Computed values

Sn (P63/mmc), +1.6% biaxial strain in the (11-20) plane / PBE / density of states within about 0.2 eV of the Fermi level 0.050 states/eV per atom
HfSnS4 (P2/m, #10), +3% biaxial strain in the (100) plane / optB88-vdW (remark: without LO-TO splitting) / highest zone-center phonon 303 cm-1